DFT results

According to r2SCAN+SOC, Y2Zr3Zn2 [R3m] (remark: doubtful: it includes the strain energy of another functional's geometry) has a ΔEf of -0.18 eV atom⁻¹.
At the DFT-HSE06 level, Ta3NbRe2 [P4/mmm] shows a K0 of 257 GPa.
According to DFT-HSE06, TaRhNiAu [I-4m2] has a calculated band gap Eg of 0.00 eV.
At the DFT-PBEsol level, MgTlAlSeTe3 [P1] shows a mh* (harmonic average over directions) of 0.241 mₑ, a polycrystalline shear modulus in the Voigt-Reuss-Hill approximation of 14.03 GPa, a Young's modulus E in the Hill approximation of 35.90 GPa, a Poisson's ratio νH in the Hill approximation of 0.279 and an aggregate compressional wave velocity VP of 2.912 km s⁻¹.
At the DFT-PBEsol level, AgCu2Al [Pmm2] shows a calculated band gap Eg of 0.00 eV.
At the HSE12s level, IrAg2Cu3 [P2/m] shows a calculated band gap Eg of 0.00 eV.
According to DFT (LDA), AuAgCuZn [F-43m] has a ΔEf of -0.11 eV atom⁻¹.
According to GFN1-xTB (tight binding), 6H-silicon carbide [P63mc] ((11-20)-plane biaxial strain: +3%, cell clamped out of plane) has a strain energy of 30.30 meV atom⁻¹ and an average in-plane stress (σxx + σyy)/2 (tensile > 0) of 13.47 GPa.